At the PBEsol ΔSCF on r2SCAN+rVV10 geometries level, a C atom (in C2H5; bonded to 3 H and C; one of 2 alike) of the adsorbed product of the step ZnEt* → Zn* + Et* (earlier: ZnEt2 dissociates at its bond to Et) on clean (100) surface of TiN (surface coverage 0.86 nm⁻²) (remark: not checked against measurements; the product may have lower forms) shows a C 1s core-level shift vs. C bonded to 3 H and C in gaseous DEZ (adsorbate-free surface work function added) of -2.61 eV.
According to transition-state theory on HSE06//r2SCAN+rVV10 with r2SCAN+rVV10's prefactor, a single adatom of Cl on a one-layer-thick MoTe₂ sheet (remark: the same calculation in r2SCAN+rVV10 missed its lab check on barriers) has a surface-diffusion hop rate per path, lowest-barrier direction, 25 °C of 5.9e+08 s⁻¹, a surface-diffusion hop rate per path, lowest-barrier direction, 100 °C of 3e+09 s⁻¹, a surface-diffusion hop rate per path, lowest-barrier direction, 250 °C of 1.9e+10 s⁻¹ and a surface-diffusion hop rate per path, lowest-barrier direction, 400 °C of 5.4e+10 s⁻¹.
According to HSE06, an O dangling bond with a single Si back-bond near the SiO₂/Si(110) interface (5.7 Å into the amorphous SiO2 from interface 1, total charge 0, reaction: O-H + H′2 → O-H′ + HH′) (remark: one path at one site in one model; this method missed its lab check) has an ETS − EIS of 2.80 eV, a reverse activation energy of 2.80 eV and a total-energy change from initial to final state of 0.00 eV.
At the r2SCAN+rVV10 level, the ligand transfer F* + SiHCl(CH3)2 → Cl* + SiHF(CH3)2, which hands Cl to a top Ga atom (originally bonded to 3 N and 3 F) on GaN(0001) with three F for every four top Ga atoms (surface unit cell of 1.40 nm²) (remark: other bonds change too; the polar slab has an unscreened field) shows a ZPVE correction to ΔE_rxn (separated products relative to separated reactants) of 0.01 eV.
At the rev-vdW-DF2 level, SiH3OC(CH3)(CHC(CH3)(O)) adsorbed on Ir(100) (remark: a lower, chelated state may have been missed) shows a nearest surface Ir distance from adsorbate C of 2.14 Å, a nearest surface Ir distance from adsorbate O of 2.01 Å, a maximum C–C bond distance in the adsorbate of 1.52 Å, a r_max(C–O), adsorbate-internal bonds of 1.43 Å, an intra-adsorbate O–Si bond length of 1.71 Å and a r_max(Si–H), adsorbate-internal bonds of 1.49 Å.
At the r2SCAN+rVV10 level, a C atom (in C10H9Ni; bonded to H, 2 C and Ni; one of 4 alike) of reacted NiCp2 (split into C10H9Ni (on Mo) and H (on Mo)) on bare Mo(110) slab (surface coverage 0.89 nm⁻²) (remark: other products may be lower) shows a length of the C–H bond of 1.08 Å, a shortest C–C bond length of 1.43 Å, a longest C–C bond of 1.44 Å, a length of the C–Ni bond of 1.99 Å and a height above the topmost non-hydrogen atom of the adsorbate-free surface of 3.2 Å.
According to r2SCAN, a sheet of NbOI₂-type NbOClI, Cl side up and I side down (in a form with the cell's two metals shifted opposite ways, on its own relaxed lattice) (remark: not checked against measurements) has an E_tot − E_tot(polar) of 1.93 meV per 8-atom cell.
According to LAK on r2SCAN geometries, an O atom (bonded to 2 In and 2 Zn; 2.96 Å from the defect) at interstitial H (charge +1; as a hydroxyl; nearest metals Zn at 2.4 Å, Ga at 2.4 Å, Zn at 2.6 Å, In at 2.7 Å and Ga at 2.8 Å) in amorphous phase of In-Ga-Zn-O with 1:1:4 cation stoichiometry (remark: such values missed their lab check; a learned potential made the glass; includes a lasting rearrangement of the glass) has a nuclear quadrupole coupling constant C_Q of ¹⁷O of 2.00 MHz.
At the HSE06 at r2SCAN's lattice level, the scandium-boron pair (Sc_Mg–B_Mg) in B1 magnesium oxide (charge +1, Cs symmetry, local vibrational mode: the highest of 3) (remark: its lab check passed, but had no case like this) shows a harmonic frequency ω of 800 1/cm.
According to optB88-vdW//rev-vdW-DF2, the reaction Si2H6* → 2 SiH3* on Si-terminated C54-TiSi2(111) precovered with 15.4 F per nm² (1.36 nm² surface supercell) (remark: the same calculation in rev-vdW-DF2 missed its lab check on clean surfaces' barriers; the layer has a lower arrangement that the search missed; the surface itself rearranges; counts from the reactant's rearranged layer; the top may be too high, as its layer is in a higher form than the reactant's; may include a further rebuilding of the surface; only an estimate, as no saddle converged) has a transition-state energy relative to the gas-phase reactant of 2.59 eV.
At the r2SCAN level, the sulfur-bismuth pair (S_Si–Bi_Si) in silicon-I (overall spin moment 0 μB when the defect charge is +1, 1 μB when it is 0) (remark: it has rearranged away from the named sites; depends on the cell's size; this method missed its lab check) shows a (1+/0) CTL above the VBM of 0.69 eV and a (1+/0) CTL below the CBM of 0.08 eV.
According to RPBE on r2SCAN geometries, indium diffusion by exchange with a vacancy in cubic tantalum carbide [Fm3̄m] (replacing carbon, with a carbon-site vacancy as its partner) (remark: not checked against measurements) has a solute–vacancy binding energy (positive = attractive) of 0.17 eV.
According to LAK on r2SCAN geometries, an In atom (bonded to 6 O; to 5 O without the defect; 2.66 Å from the defect) at interstitial H (charge +1; as a hydroxyl; nearest metals Ga at 2.6 Å, In at 2.7 Å, In at 2.7 Å, Zn at 3.2 Å and Ga at 3.2 Å) in amorphous phase of In-Ga-Zn-O with 2:3:1 cation stoichiometry (remark: such values missed their lab check, which had only other elements; a learned potential made the glass; includes a lasting rearrangement of the glass) has a ¹¹⁵In nuclear quadrupole coupling constant (C_Q) of -277 MHz.
According to PBE0-D3(BJ)//ωB97X-D3(BJ), the reactant complex of the gas-phase addition WOF4 + HF → W(OH)F5 (singlet) (remark: not checked against measurements) has a relative enthalpy at 298 K (vs. separated reactants) of -32.9 kJ/mol.
At the PBEsol level, the band of the rock of CH2 bonded to C and N (mixed with the rock of CH3 bonded to C; the lower in wavenumber of 2 such; 2 modes per cell) at the reacting site after the step Ge-H* + Hf(NEtMe)4 → Ge-Hf(NEtMe)3* + HNEtMe on 2×1-reconstructed (100) face of germanium with one hydrogen atom chemisorbed on every dimer atom (1.3 nm² supercell) (remark: not checked against measurements; the product may have lower forms) shows an IR band intensity per simulation cell (electric field along the surface normal) of 0.7 km/mol.
According to PBEsol ΔSCF on r2SCAN+rVV10 geometries, a surface W atom (bonded to 10 W, and to N of the adsorbate; 0.1 Å above the adsorbate-free surface's top heavy atom) beside intact adsorbed trimethyl(pyrrolidino)silane on bare W(110) slab (surface coverage 0.88 nm⁻²) (remark: its lab check passed, but had no case like this) has a W 4f7/2 BE (vs. EF, one-point calibration to experiment) of 31.36 eV and a W 4f7/2 binding energy shift relative to the substrate peak of -0.03 eV.